Calculated properties

formula	space group	case	theory	remark	electron band mass [m₀]	measured
NaTaN2	R-3m, #166	-	rev-vdW-DF2	-	0.64	-
wurtzite ZnSe	-	under an applied pressure of 1 GPa	mBJ	-	0.20	ZnSe (phase not stated) at ambient pressure: electron mass 0.145 m_e (single crystal, 1.5 K, polaron (cyclotron) mass, isotropic, cyclotron resonance)
β-cristobalite-type GeO2	I-42d, #122	-	DFT-LDA	-	0.49	-
MgO	Fm-3m, #225	-1.6% strain applied along the [001] axis	LAK	-	0.37	-
ordered In0.5Al0.5Sb	P-4m2, #115	lattice fixed to that of GaAlSb2	DFT-LDA	-	0.27	-
rock-salt NaBr	Fm-3m	-1.5% biaxial strain in the (110) plane, other dimensions held	WC	-	0.31	-
ordered Sc0.5Al0.5N	P3m1, #156	-	revTPSS	-	1.21	-
Al2GaN3	P-3m1, #164	-	DFT (PBEsol)	-	0.35	-
zinc-blende AlAs	-	+1% strain applied along the [001] axis	PBE+D3(BJ)	-	0.31	unstrained AlAs (zincblende, F-43m): electron mass 0.35 m_e (300 K)
YScN2	P3m1, #156	-	rSCAN	-	0.66	-
NaLi2P	Fm-3m	-	r2SCAN meta-GGA	-	0.32	-
zinc-blende GaP	F-43m	+1.5% biaxial strain in the (001) plane, other dimensions held	DFT (PBEsol)	doubtful: the k-points may have missed a band edge, or a crossing of bands	0.33	unstrained GaP (F-43m): electron mass 0.34 m_e (minimum on [100] axis, liquid-helium temperature)
CuAu-ordered GaAs0.5P0.5	-	-	DFT (PBEsol)	-	0.07	-
HgCd2S3	P3m1, #156	lattice fixed to that of HgZn2S3	GLLB-SC	-	0.14	-
tetragonal SiS2	I-42d, #122	lattice fixed to that of GeS2	AM05	-	0.56	-
ZnSiN2	P3m1, #156	-1% (0001) biaxial strain	PBEsol+U	-	0.28	-